DFT results

HSE06 on r2SCAN geometries gives a Ga atom (bonded to 4 O; 3.85 Å from the defect) (the lower in coupling of 2 such) at interstitial H (charge -1; as a hydroxyl; nearest metals Ga at 2.4 Å, Ga at 2.5 Å, Zn at 2.5 Å, Zn at 2.7 Å and In at 2.9 Å) in reduced-density amorphous InGaZnO4 (ρ = 5.53 g cm⁻³) (remark: such values missed their lab check; a learned potential made the glass; metals trap two of the electrons, and in HSE06 such forms are almost never as stable as charge +1; includes a lasting rearrangement of the glass) a ⁷¹Ga quadrupole coupling C_Q (eQV_zz/h) of 12.9 MHz.